Computed values

Mn3Fe2Ni5 (P4/mmm) was studied in WC (remark: doubtful: it includes the strain energy of another functional's geometry), where its ΔH_f equals 0.03 eV per atom.